When the (001) surface of CsTlF2 in C2/m (16.2 Å film) is calculated with PBEsol, the computed band gap is 3.65 eV. When v_I[0] (site 2 of 2) in TlMoOI₄ in P1, No. 1 (28 atoms per supercell) is calculated with N12 (remark: not the ground state; doubtful: the moment doesn't fit the electron count, so bands are partly filled on this k-mesh), the computed energy gap between occupied and unoccupied states is 0.000 eV. When Hf_Sc in ScYLi₂Se₄ in P2/m, No. 10 (sublattice concentration 1/4) is calculated with r2SCAN, the unit-cell edge length a is 6.840 Å, the length of lattice vector b is 3.946 Å, the unit cell dimension c is 6.844 Å, the mean distance between the dopant and its 6 nearest neighbours is 2.708 Å and the relative change in volume per atom is -0.650 %. When HfMgAs in Fmmm, No. 69 is calculated with PBEsol, the compression modulus is 86 GPa. When the (100) facet of MoZr₂Ge₂ in P4/mbm, No. 127 (6.8-Å-thick slab) is calculated with HSE06, the average DOS within approximately ±0.2 eV of the Fermi level is 0.781 states/eV per atom. We ran LDA on Ga_Sn (next to 4 Si) in Sn₃Ge₃Si₂ in Pmm2, No. 25 (sublattice concentration 1/12) (remark: doubtful: it includes the strain energy of another functional's geometry) and found that its substitution energy E_sub is -0.13 eV. When Rhᵢ[0] in Au₂RhY in I4/mmm, No. 139 (36 atoms per supercell) is calculated with PBEsol, the average DOS within approximately ±0.4 eV of the Fermi level is 0.435 states/eV per atom. We ran PBEsol on the (010) facet of MgCa₂S₃ in Immm, No. 71 (13.8-Å-thick slab) and found that its EA is 2.42 eV.